formula, symmetry, system, theory, remark, result
rhombohedral ordered Sn0.4Si0.2Ge0.4, No. 160, -, DFT-LDA, -, mean density of states in a window of roughly ±0.2 eV centred on E_F 0.087 states/eV per atom
PtCuF4, Immm, +1.5% uniaxial strain along [100], r2SCAN+D3(BJ), -, mean density of states in a window of roughly ±0.2 eV centred on E_F 0.262 states/eV per atom; spin polarization P close to the Fermi level -80.53 %; maximum local spin moment 0.584 Bohr magnetons
NiAs-type TiTe, P63/mmc, -, DFT (r2SCAN), -, mean density of states in a window of roughly ±0.2 eV centred on E_F 0.747 states/eV per atom; ⟨v_F⟩ 2.108 10⁵ m/s
2H-TaSe2, -, "uniaxial [1-100] strain of +2.4%, laterally clamped", rev-vdW-DF2, -, mean density of states in a window of roughly ±0.2 eV centred on E_F 0.835 states/eV per atom
tetragonal LaAg2GeSb, No. 129, -, hybrid DFT (HSE06), doubtful, mean density of states in a window of roughly ±0.2 eV centred on E_F 0.095 states/eV per atom
Au3Cu, I4/mmm, -, DFT (PBEsol), -, mean density of states in a window of roughly ±0.2 eV centred on E_F 0.273 states/eV per atom; ⟨v_F⟩ 11.30 10⁵ m/s
NbRh5, Cmmm, -2.4% biaxial strain in the (010) plane, DFT (r2SCAN), -, mean density of states in a window of roughly ±0.2 eV centred on E_F 0.783 states/eV per atom; strain energy per atom 24.33 meV atom⁻¹; direction-averaged in-plane stress σ_ip (positive for tension) -11.40 GPa
TiIr, Pm-3m, at 4 GPa, hybrid DFT (HSE06), -, mean density of states in a window of roughly ±0.2 eV centred on E_F 0.775 states/eV per atom
monoclinic Cu2HgSnSTe3, No. 8, [010] axis strained uniaxially by +2%, BEEF-vdW, -, mean density of states in a window of roughly ±0.2 eV centred on E_F 0.065 states/eV per atom
Sc3TiSn2N2, P3m1, +1.6% biaxial strain in the (0001) plane, r2SCAN+D3(BJ)-ATM, -, mean density of states in a window of roughly ±0.2 eV centred on E_F 0.403 states/eV per atom; strain energy per atom 7.244 meV atom⁻¹; direction-averaged in-plane stress σ_ip (positive for tension) 4.338 GPa
Ni4CuSn, C2/m, -, rVV10+SOC, -, mean density of states in a window of roughly ±0.2 eV centred on E_F 0.809 states/eV per atom
CoNi3Si4, R3, +1% biaxial strain in the (11-20) plane, BEEF-vdW, -, mean density of states in a window of roughly ±0.2 eV centred on E_F 0.290 states/eV per atom